DFT results

| Crystal | Symmetry | Theory | Remark | Enthalpy of mixing ΔH_mix from the P4mm end members Ge2Sn2STe3 and Ge2Sn2SeTe3 [meV per atom] |
|---|---|---|---|---|
| Ge4Sn4SeSTe6 | I4mm | HSE06 | doubtful: it includes the strain energy of another functional's geometry | 0.589 |